HSE06 hybrid DFT gives Ni2AlO4 (Fd-3m) a net moment of 0.43 μB per atom. GGA-PBEsol gives ScMnCo (Imma) (+1.12% shear strain between [010] and [001]) (remark: not the ground state) a net moment of 0.39 μB per atom. GGA-PBEsol gives Fe2Ni2Pt (No. 8) a net moment of 1.38 μB per atom. GGA-PBEsol predicts that O6Pb2RuSn (No. 123) (at 9 GPa) has a net moment of 0.10 μB per atom.